Within PBEsol+SOC, Zr2Nb2AlGa (space group P4mm) (1 + 1 superlattice) is found to have a density of states within about 0.4 eV of the Fermi level of 0.865 states/eV per atom.

Within PBEsol, ordered Zr$_{0.5}$Ti$_{0.5}$Mn$_{2}$ (space group F-43m) is found to have an elastic constant C44 of 60.02 GPa, a largest spin moment on one atom of 0.686 μB, a Poisson's ratio (Hill average) of 0.380, a longitudinal speed of sound in a polycrystal of 6.117 km/s, a transverse speed of sound in a polycrystal of 2.694 km/s and an elastic Debye temperature of 384.4 K.

Within r2SCAN, WC-type ZrTe is found to have an energy of formation of -1.0 eV/atom.

Within PBEsol, SrCaNb$_{2}$O$_{6}$ (space group P4/mmm) (superlattice, 1/1 stacking) is found to have a computed band gap of 0.0 eV.

Within LAK, ZrTa$_{3}$Al$_{2}$ (space group Fmm2) (remark: doubtful: it includes the strain energy of another functional's geometry) is found to have an energy of formation of -0.3 eV/atom.

Within r2SCAN, TlKCdO$_{2}$ (space group I4mm) is found to have an energy of formation of -0.9 eV/atom.

PbSe$_{2}$ (space group Pnnm) was studied in rSCAN, where its onset of strong absorption (10 per μm) equals 0.992 eV, its reflectance at 589 nm equals 31.47 %, its refractive index at 589 nm equals 3.303, its extinction coefficient at 589 nm equals 0.874, its refractive index at 193 nm equals 1.395 and its extinction coefficient at 193 nm equals 2.145.

Within r2SCAN, FeCoC (space group P2$_{1}$2$_{1}$2) (superlattice, 2/2 stacking) is found to have a computed band gap of 0.0 eV.

PtRhIn$_{4}$ (space group P4/mmm) (superlattice, 1/1 stacking) was studied in r2SCAN, where its density of states within about 0.4 eV of the Fermi level equals 0.432 states/eV per atom.

A 2D sheet of CaMgSbI (bilayer, one layer rotated by 180°, I directly above I) was studied in HSEsol, where its electron affinity equals 3.6 eV.

Within mBJ, ZnGa2S4 (space group P-42m) (remark: doubtful) is found to have a hole mass (harmonic mean over directions) of 0.729 m_e.

Hf$_{2}$GaB (space group R3m) was studied in HSE06, where its volume equals 18 Å³/atom.